amorphous InGaZnO4 of low density (4.75 g/cm³), Zn atom (bonded to 4 O at 1.89 to 2.05 Å) (the lower in coupling of 2 such), defect-free, quenched sample 5; HSE06 on r²SCAN geometries (remark: such values missed their lab check; a learned potential made the glass); quadrupole coupling C_Q of ⁶⁷Zn: -24.4 MHz